Simulation summary

According to PET-OMAD-S (machine-learned potential), Hg1 S1 Se1 Zn1 (R3m, no. 160) (+2% equibiaxial strain in (0001)) has an energy relative to the unstrained cell of 5.619 meV/atom and a mean in-plane stress, positive in tension of 1.878 GPa.